Calculated properties

1. In3GaO [Pm-3m]: PBEsol density of states within about 0.2 eV of the Fermi level 0.582 states/eV per atom, elastic constant C11 50.00 GPa, elastic constant C12 52.91 GPa, elastic constant C44 -9.55 GPa
2. NbOF2 [P4/mmm]: AM05 volume 16 Å³/atom
3. Rb<sub>2</sub>K<sub>2</sub>AgAuAs<sub>2</sub> [#6]: PET-MAD-S 1.6 (machine-learned potential) lowest optical phonon at the zone centre (negative if imaginary) 31.53 cm⁻¹
4. Ga<sub>4</sub>P<sub>2</sub>AsSb [#156], +3% biaxial strain in the (0001) plane: N12 energy relative to the unstrained cell 18.85 meV/atom, mean in-plane stress, positive in tension 4.417 GPa